BaSrSbVO6 (Pm)
functional: PBE
remark: doubtful: it includes the strain energy of another functional's geometry
energy of mixing from Ba2SbVO6 and Sr2SbVO6 in the Pm structure: 3.636 meV/atom